Computed values

Within DD-r²SCAN, interstitial Rh in alpha-Al2O3 [R-3c] (in its lowest form at each charge) (remark: not checked against measurements) is found to have a V_rel (q = +2, EF = VBM) of 16.2 Å3 and a relaxation volume ΔV_rel of the +2 charge state, Fermi energy at the conduction band edge of 32.3 Å3. Within r²SCAN+rVV10, an O atom (in C6O5W; bonded to C, and to Ga of the surface; O-C 1.27 Å, O-surface Ga 2.03 Å) of reacted W(CO)6 (split into C6O5W (on Ga and N) and O (on Ga)) on pristine GaN (101̄0) facet (adsorbate coverage of 1.01 per nm²) (remark: other products may be lower) is found to have a height above the topmost non-hydrogen atom of the adsorbate-free surface of 1.5 Å. Within HSE06, O on N's site next to Sc on Al's site in wurtzite AlN [P63mc] (charge 0, spin 1/2, about C1 symmetry, nucleus: Al with 4 N at 1.87 to 1.91 Å, 3.0 Å from the atom with the most spin) (remark: the isotropic part lacks core polarization) is found to have a ²⁷Al isotropic hyperfine coupling constant of -6.92 MHz and a b(²⁷Al) = (A∥ − A_iso)/2 of 3.73 MHz. Within r²SCAN+rVV10, W_2/C54-TiSi₂(001) (bare) (remark: the thin slab distorts; the surface is metastable, as it has a lower form; this method missed its lab check; reactions weren't searched for, so a lower one may exist) is found to have an energy of the surface-bond-breaking configuration relative to the lowest-energy intact configuration of -4.48 eV. Within PBEsol at r²SCAN's lattice, a vacancy–silicon defect pair (V_O–Si_Zr) in m-ZrO₂ (charge -1, at a 3-fold site of O, C1 symmetry, atom: the defect's Si, with 2 O and 1 Zr as neighbours) is found to have an ωE (stiffest axis, all other atoms clamped) of 458 cm⁻¹. Within r²SCAN, boron in an interstitial position in α-quartz SiO₂ [P3₂21] (total magnetic moment 0 μB for q = +1 and 1 μB for q = 0, metastable configuration at q = 0) (remark: one charge is never the lowest (negative U); such values missed their lab check) is found to have a reorganization energy in charge state +1, from the optimized geometry of charge state 0 of 1.71 eV, a Huang–Rhys S of the final charge state +1 after a vertical transition at the geometry of charge state 0 of 66, an accepting-mode phonon energy ħΩ for charge state +1, along the +1/0 configuration coordinate of 22 meV, an accepting-mode phonon energy ħΩ for charge state 0, along the +1/0 configuration coordinate of 22 meV and a luminescence band width at 0 K for capture of a hole by the defect with charge 0 of 0.61 eV. Within PBEsol, the band of the Hf-N stretch of NH2 bonded to Hf (the lower in wavenumber of 2 such; one mode per cell) at the reacting site after the step N-HfCl2(NH2)* + NH3 → N-HfCl(NH2)2* + HCl (earlier: HfCl4 binds at N-H and loses Cl as HCl, then NH3 replaces the grafted group's Cl with NH2, releasing HCl) on NH₂/NH-terminated β-Si₃N₄(0001) (6.0 NH₂ nm⁻², 6.0 NH nm⁻²) (1.5 nm² per periodic cell) (remark: the product may have lower forms) is found to have an average length of the stretching bonds of 2.145 Å. The reaction O-H* + Zr(NMe2)4 → O-Zr(NMe2)3* + HNMe2 (first ligand exchange) on Si(100)-(2×1) with one Si–OH and one Si–H on every dimer (same-side OH ordering along the row) (A_cell = 1.18 nm²) was studied in HSE06-D3(BJ)//r²SCAN+rVV10 with a ωB97M-V cluster correction (remark: not checked against measurements; other bonds change too), where its ΔE_rxn (separated reactants → separated products) equals -1.75 eV, its energy of reaction with all products still adsorbed, relative to the isolated reactants equals -2.98 eV and its ΔE for desorption of the volatile product equals 1.24 eV.